Simulation summary

We ran LDA on perovskite CaTiO3:Na,Ta (1 Na_Ca + 1 Ta_Ti per 8 f.u.) (1 SQS cell, stress = 0) (remark: not checked against measurements; the perovskite cell's tilts and polarity may come from its cation order) and found that its formation energy relative to 0.875 perovskite CaTiO3 + 0.125 perovskite NaTaO3 is 28.5 meV per formula unit.